DFT results

1. PdNi2Si2 (P4/mbm), neutral vacant silicon site, 30-atom cell: MGGAC electronic DOS in a window of about ±0.4 eV centered on the Fermi energy 0.295 states/eV per atom
2. SrHOBr (11-20) (P63mc), 6.2 Å film: hybrid DFT (HSE06) EA 1.56 eV
3. Ti3CoZn2 (110) (P4/mmm), 8.5 Å film: DFT (r2SCAN) mean nearest-neighbour distance 2.576 Å, slab thickness between the outermost nuclei 6.655 Å, shortest interatomic distance d_min 2.390 Å
4. Sc2Cu3 (I4/mmm): hybrid DFT (HSE06) calculated bandgap energy 0.00 eV
5. Mn3Al9Si (P63/mmc), Zn substituting for Al (13-fold site), 1 in 18: DFT (r2SCAN) (remark: doubtful: the moment doesn't fit the electron count, so bands are partly filled on this k-mesh) net magnetic moment of the simulation cell (spin only) 10.77 μB, largest on-site spin moment 2.089 μB
6. Ta4PtNi (101) (P4/mcc), 7.8 Å film: r²SCAN+rVV10 electronic DOS in a window of about ±0.2 eV centered on the Fermi energy 0.858 states/eV per atom
7. Sr2CaRuO6 (P21/c), bismuth-on-ruthenium substitution, 1 in 4: GAM (remark: doubtful: it includes the strain energy of another functional's geometry) energy of substitution -0.01 eV
8. AgCu2TiS4 (I-42m), phosphorus-on-sulfur substitution, 1 in 16: hybrid DFT (HSE06) electronic DOS in a window of about ±0.4 eV centered on the Fermi energy 0.347 states/eV per atom